First-principles data

DFT-HSE06 run on CrWN2 [Cm], -0.75% biaxial strain in the (001) plane finished: largest spin moment on one atom = 3.156 μB
BEEF-vdW run on Ba4CuO5 [I4/m], on the lattice of Ca4CuO5 finished: largest spin moment on one atom = 0.565 μB
DFT-HSE06 run on Cr5NiTe8 [P2/m] (remark: doubtful) finished: largest spin moment on one atom = 3.660 μB
DFT-PBEsol run on MgVF6 [C2/m], +2% biaxial strain in the (100) plane finished: largest spin moment on one atom = 0.887 μB, energy relative to the unstrained cell = 2.650 meV/atom, mean in-plane stress, positive in tension = 1.512 GPa
r2SCAN+rVV10 run on MnPt2Se6 [C2/m], spins ferromagnetic finished: largest spin moment on one atom = 3.391 μB
WC run on CsRbVF2Br4 [I-4m2] finished: largest spin moment on one atom = 0.924 μB
r2SCANh run on Cs2MnF5 [P4/mmm] (remark: not the ground state) finished: largest spin moment on one atom = 3.756 μB
DFT-HSE06 run on Y6IrO12 [R-3], +4.5% uniaxial strain along [0001], other dimensions held finished: largest spin moment on one atom = 1.765 μB